Simulation summary

## Rb₂Li₁₄Pb₃O₁₄ (Immm), hydrogen interstitial, in the growth regime where the defect forms most readily
r²SCAN with HSE06 band edges results
remark: further charges may be stable
E_form at the VBM (q = +1): -1.28 eV
E_form at the VBM (q = -1): 4.59 eV

## magnesium ditantalate (P4₂/mnm), tantalum self-interstitial, in the growth regime where the defect forms most readily
r²SCAN with HSE06 band edges results
E_form at the VBM (q = -1): 7.49 eV

## Hg₂P₃Cl (C2/c), selenium-on-chlorine substitution
r²SCAN with HSE06 band edges results
N_unpaired (q = +1): 0.00
N_unpaired (q = 0): 1
N_unpaired (q = -1): 0.00

## (010)-oriented CuBSeS surface (Cc), Se-terminated, with Cu beneath, from the bulk band edges
r²SCAN results
IP: 5.0 eV

## (101̄1)-oriented LiSr₃RuO₆ surface (R3̄c), terminated by half a plane of LiSr, with O beneath
r²SCAN results
occupied surface-state energy referenced to the valence band top: 0.39 eV
directionally averaged tensile surface stress: -1.4 N/m

## Cs2CrO4 (Pnma), (101) surface, ending in O over O
r²SCAN results
occupied surface-state energy referenced to the valence band top: 0.62 eV
surface LUMO depth below the bulk conduction band minimum: 0.13 eV
directionally averaged tensile surface stress: 0.0 N/m

## ZrFe4Al8 (I4/mmm), (110) surface, ending in 2 Al over 2 Al and ZrFe2
r²SCAN results
work function Φ: 4.5 eV

## CuAu-ordered Ga₀.₅Al₀.₅As, arsenic-site vacancy
DD-RSH-CAM results
remark: further charges may be stable
emission linewidth at 300 K for hole capture by the 0 charge state: 0.35 eV

## (011)-oriented HfFeSi₂ surface (Immm), Si-terminated, with Fe beneath and, on the other side, Hf-terminated, with Si beneath
r²SCAN results
mean E_surf: 2.13 J/m^2
mean direction-averaged surface stress (tensile positive): 1.4 N/m

## α-NaFeO2-type SrHfN₂ (R3̄m), aluminum-on-hafnium substitution
r²SCAN with HSE06 band edges results
(-1/+3) charge transition level above the VBM: 0.42 eV
(-1/+3) charge transition level below the CBM: 0.77 eV

## ZrHTeI (R3m)
r²SCAN+rVV10 results
ΔH_f: -1.0 eV atom⁻¹

## Mg2In (P-62m), (10-10) surface, ending in Mg over In, Mg and Mg2In
r²SCAN results
specific surface energy: 0.7 J/m^2

## vanadium(IV) selenide (P3̄m1)
r²SCAN+rVV10 results
single-layer thickness (outermost atoms, center to center): 3.07 Å
layer strain upon isolation from the bulk: -0.3 %
d_interlayer (bulk): 6.13 Å
nearest atom-pair distance across the interlayer gap: 3.64 Å

## LuWO4 (P2/c), (11-1) surface, ending in O over 2 O
r²SCAN+U results
directionally averaged tensile surface stress: 3.3 N/m

## alpha-PbO2-type GeO2 (Pbcn), (010) surface, ending in 2 O over Ge, from the bulk band edges
HSE06 results
IP: 9.1 eV

## bulk 2H-moly disulfide, interstitial iron diffusion, q=0, unpaired electrons: 2
RPA+ on r²SCAN's orbitals results
remark: By the program's test, r2SCAN's top is a crossing of two electronic states, and not a smooth saddle; In r2SCAN, at the highest saddle, 1.0 electrons are in levels that lie above the host's conduction edge or under 0.15 eV below it, so they may be the host's, and the defect may not hold this charge there; r2SCAN's gap at that k-point is only 0.30 eV in one structure, and the RPA is unsure at small gaps; this method missed its lab check
barrier height for (0 0 1) in-plane migration: 0.51 eV

## Ti₃AlC₄ (Pm3̄m), Al_Ti + Ti_Al antisite pair, charge: 0
r²SCAN results
formation energy of a close antisite pair: 0.06 eV

## (001)-oriented Ba₄Cu₂O₇ surface (P2₁/c), O-terminated, with Ba, O and Cu beneath
r²SCAN results
specific surface energy: 0.8 J/m^2

## CuWₓMo₁₋ₓO₄ (x = 0.5) (P1̄), configurationally random alloy
HSE06 results
calculated bandgap energy: 3.3 eV

## (112)-oriented CaPd₂F₁₁ surface (I4/mcm), F-terminated, with 2 F, 2 F and Pd beneath
r²SCAN results
remark: The work function lies outside the usual range, so it may be wrong
work function Φ: 9.3 eV

## InₓSc₁₋ₓTaO₄ (x = 0.5) (P2/c), configurationally random alloy
HSE06 results
calculated fundamental gap including spin–orbit effects: 5.50 eV
calculated direct gap E_g^dir: 5.76 eV
calculated band gap bowing parameter: 0.78 eV

## Zn4P6N12S (I-43m), F on S's site
r²SCAN with HSE06 band edges results
remark: further charges may be stable
0–0 transition energy for hole capture starting from charge state -1: 3.37 eV
structural relaxation energy after a defect of charge -1 captures a hole: 1.48 eV
avg. phonon energy (h⁺ capture at q = -1): 34 meV
Huang–Rhys factor (lower bound) for hole capture in the -1 charge state: 43.0
classical barrier ΔE_b for non-radiative hole capture in the -1 charge state: 0.60 eV
PL peak position for radiative hole capture by the -1 charge state: 1.89 eV

## Er₂Ni₂Al (Immm), dilute Ca dopant
r²SCAN results
remark: it replaces Er
solution enthalpy at the solid solubility limit: 0.43 eV
volume change ΔV: 2.5 Å³ per solute atom

## scheelite-type lutetium vanadate (I4₁/a), molybdenum-on-vanadium substitution
DD-RSH-CAM results
remark: further charges may be stable
(0/+1) charge transition level above the VBM: 3.81 eV
(0/+1) charge transition level below the CBM: 1.56 eV